Formula  Space group  Case  Theory  Remark  Result
tetragonal AlBSb₂  P4̄m2  -  r2SCAN0  -  calculated band gap 1.49 eV
tetragonal SrMgAu₂  P4/mmm  on the lattice of CaMgAu2  AM05  doubtful  average v_F 6.903 10⁵ m/s
orthorhombic Cd₃ZnTe₄  Pmm2  -  r2SCAN+rVV10  -  enthalpy of formation -0.51 eV/atom
tetragonal BaInN  P4/nmm  -  DFT-PBEsol  without LO-TO splitting  top zone-centre optical mode 556 1/cm